Calculated properties

Within GGA-PBE, FeRuCo2Ni2 [Pm] is found to have a calculated electronic band gap of 0.00 eV.